PBEsol run on Sc6Sb5Se (C2/m) finished: ΘD (elastic) = 311.8 K